At the PET-MAD-S 1.6 (machine-learned potential) level, a neutral Si interstitial in Si4C3Ge in P-43m (64-atom cell, from the pure elements) shows a formation energy E_f of 3.5 eV.